Computed values

Formula  Space group  Functional  Result
NiMgLa2O6  No. 148  r2SCAN+U shifted to the HSE06 gap  refractive index at 589 nm (across c) 2.53; refractive index at 589 nm (along c) 2.49
RbLiTl2Cl8  R32  r2SCAN+rVV10 shifted to the HSE06 gap  refractive index at 589 nm (across c) 1.94; refractive index at 589 nm (along c) 1.86
C10H10N2O2S  No. 9  r2SCAN+rVV10 shifted to the HSE06 gap  refractive index at 589 nm (at 28° from a) 1.74; refractive index at 589 nm (along b) 1.78; refractive index at 589 nm (at 52° from c) 1.96
CsRb2KAu4  R-3m  r2SCAN shifted to the HSE06 gap  refractive index at 589 nm (across c) 3.34; refractive index at 589 nm (along c) 3.33